First-principles data

[scalar-relativistic r2SCAN] isolated neutral C–Hf diatomic system, spin treatment: unrestricted, state: lowest found: expectation value of S² (0.2 Å apart) = 2.00, expectation value of S² (0.25 Å apart) = 1.00, expectation value of S² (0.3 Å apart) = 1.00, expectation value of S² (0.35 Å apart) = 1.00, expectation value of S² (0.4 Å apart) = 2.01, expectation value of S² (0.45 Å apart) = 2.01
[scalar-relativistic r2SCAN] an isolated pair of neutral Xe and Ir atoms, lowest electronic state found, spin-unrestricted: expectation value of S² (2.6 Å apart) = 3.76, expectation value of S² (2.8 Å apart) = 3.76